DFT results

formula & space group & system & functional & remark & result \\
\hline
PtSi$_2$ & #225 & Zn dopant on a Pt site, 1 in 16 & r2SCAN & - & unit cell dimension a 5.781 Å; mean distance between the dopant and its 8 nearest neighbours 2.523 Å; per-atom volume change ΔV/V$_0$ 0.732 % \\
hexagonal diamond silicon & #194 & substitutional Se, 1 in 36 & GFN1-xTB (tight binding) & - & calculated occupied-unoccupied gap 0.031 eV \\
NiPdF$_2$ & #166 & (11$\bar{2}$0) facet, 7.1 Å film & r2SCAN & doubtful & work function φ 4.0 eV \\
Ga$_3$BNP$_3$ & #38 & neutral antisite Ga on the B sublattice, 48-atom cell & MN12-SX & - & calculated maximum gap around the Fermi energy 0.509 eV; calculated occupied-unoccupied gap 0.509 eV \\
Ga$_2$InY$_5$ & #69 & Hg dopant on an In site, 1 in 4 & HSEsol & - & average DOS within approximately ±0.4 eV of the Fermi level 0.637 states/eV per atom \\
Ge$_2$TeSe$_6$ & #12 & - & r²SCAN+rVV10 & - & average DOS within approximately ±0.4 eV of the Fermi level 0.169 states/eV per atom \\
Cu$_2$Ba$_4$HgZnO$_8$ & #139 & - & r2SCAN & - & cell volume per atom 18 A^3/atom \\
Fr2NaInF6 & Fm-3m & (110) surface, 12.7 Å film & PBEsol & - & γ$_{surf}$ 0.3 J m-2 \\
ZnAg$_2$SiO$_4$ & #7 & S dopant on an O site (site 1 of 4), 1 in 16 & r2SCAN & - & unit cell dimension a 5.544 Å; b-axis lattice constant 5.431 Å; c-axis length 8.826 Å; average distance from the dopant site to its nearest neighbor 2.147 Å; per-atom volume change ΔV/V$_0$ 2.929 % \\
NbWPd2Si2 & P21/m & (010) surface, 3.7 Å film & PBEsol & - & γ$_{surf}$ 2.3 J m-2 \\
ZrHf$_3$S$_8$ & #166 & two-dimensional crystal, 1 layer & r²SCAN+D3(BJ) & - & electron affinity (EA) 5.1 eV \\
ZnSnO3 & Pnc2 & (010) surface, 11.7 Å film & HSE06 & - & electron affinity (EA) 4.3 eV \\
FeMnTi$_2$ & #225 & (110) facet, 8.3 Å film & PBEsol & - & calculated band gap 0.0 eV \\
InGa3Se4 & - & neutral Se vacancy (site 2 of 4) in a sheet, 32-atom cell, from the pure elements & PBEsol & - & formation energy 2.8 eV \\
Bi$_2$GaZr$_3$Ta$_3$ & #189 & - & PBEsol & doubtful: the cell's symmetry or starting geometry may have kept it from a lower structure & average DOS within approximately ±0.4 eV of the Fermi level 0.936 states/eV per atom \\
Al$_6$Ru & #63 & In dopant on an Al site (site 3 of 3), 1 in 24 & r2SCAN & - & average DOS within approximately ±0.4 eV of the Fermi level 0.258 states/eV per atom \\
Ni$_3$Pt$_2$Fe$_2$ & #12 & (100) facet, 12.2 Å film & PBEsol & - & average DOS within approximately ±0.2 eV of the Fermi level 0.993 states/eV per atom; spin polarization around the Fermi energy -61.03 %; largest local magnetic moment (spin contribution) 3.026 μB \\
MnNbTaB$_4$ & #44 & - & MACE-MPA-0 (machine-learned potential) & - & ΔE$_f$ -0.6 eV per atom \\
Cu5AlP & P4/mmm & Se substituting for P, 1 in 4 & HSE06 & - & average DOS within approximately ±0.4 eV of the Fermi level 0.229 states/eV per atom \\
Fe$_2$YbGe$_2$ & #139 & - & r2SCAN & 4f moments left out & average DOS within approximately ±0.2 eV of the Fermi level 0.475 states/eV per atom; spin polarization around the Fermi energy 23.58 %; largest local magnetic moment (spin contribution) 2.203 μB \\
Mo$_2$TaCN$_2$ & #187 & (11$\bar{2}$0) facet, 7.2 Å film & HISS & doubtful: it includes the strain energy of another functional's geometry & γ$_{surf}$ 3.4 J m-2 \\
Pb$_8$Te & - & film, in (001) orientation,, about 10 Å thick & HSE06 & doubtful: this k-mesh is coarse for a metal & work function φ 3.9 eV \\
silicon monosulfide (SiS) & #36 & two-dimensional crystal, 4 layers & HSE06+D3 & - & calculated lowest direct band-gap energy E$_{dir}$ 0.897 eV \\
Ga$_2$Nb$_3$Ti & - & film, in (010) orientation,, about 13 Å thick (on the ordered crystal's own axes), with In for the outermost Ga & BEEF-vdW & - & average DOS within approximately ±0.2 eV of the Fermi level 0.958 states/eV per atom \\